DFT results

Formula; System; Theory; Remark; Electrostatic potential step change, top minus bottom vacuum [V]; Change in conduction band alignment (CBM of SnSe2 referenced to the polar layer's CBM) [eV]; Change in the mean on-site electrostatic potential of SnSe2 referenced to that of the polar layer [V]
monolayer SnSe2 on a polar monolayer of α-In2Se3-type Al2Se3; 1×1 on 1×1 cells, the polar layer strained to fit, as the polar layer's dipole switches from away from SnSe2 to toward it; rev-vdW-DF2; "not checked against measurements; rough, as the gap is nearly or fully closed"; 3.093; -1.605; 1.422